Calculated properties

Formula	System	Functional	Remark	Result
a free-standing (101) film of 2 cation layers cut from tetragonal (P42/nmc) HfO2	indexed on a 3.6 × 3.6 × 5.2 Å cell, bare	r2SCAN on r2SCAN+rVV10 geometries	not checked against measurements	specific surface energy (mean of both faces) 1.25 J m-2; E − E(bulk monoclinic P21/c) 1018.4 meV per cation; bulk energy of the parent phase with respect to monoclinic P21/c bulk 147.5 meV per cation; vacuum-level difference ΔE_vac between the two sides (absolute value) 0.00 eV
vacuum-separated ZrO2 (100) slab containing 6 cation layers and constructed from the monoclinic structure (space group P21/c)	with 1 HF taken up on each face per 28 Å² cell	PBEsol on r2SCAN+rVV10 geometries	not checked against measurements	specific surface energy (mean of both faces, relative to the crystal and free HF at 0 K) 0.39 J m-2; relative energy (references: bulk monoclinic P21/c and free HF, 0 K) 112.4 meV per cation; adsorption energy per HF relative to the bare film (negative if favorable) -2.086 eV